Simulation summary

compound  space group  functional  remark  E$_{f}$ [eV/atom]
tetragonal HfCo$_{3}$Al$_{2}$  P4/mmm  mBEEF  doubtful: it includes the strain energy of another functional's geometry  -0.55
CaZn2SO6  R-3  r²SCAN  -  -1.65
orthorhombic NiAsSe  Pmn2$_{1}$  r²SCAN  -  -0.32
monoclinic ordered Ge$_{0.4}$Si$_{0.6}$  Cm  LDA  doubtful: it includes the strain energy of another functional's geometry  0.01
tetragonal NaCu$_{2}$VSe$_{4}$  P$\bar{4}$2m  HSE06  -  -0.75
rhombohedral SbInS$_{3}$  R3c  SCAN+rVV10  -  -0.49
tetragonal Ta$_{4}$WRu  P4/mmm  OFR2  doubtful: it includes the strain energy of another functional's geometry  -0.23
AuMg2N  R3m  PET-MAD-S 1.6 (machine-learned potential)  -  -0.71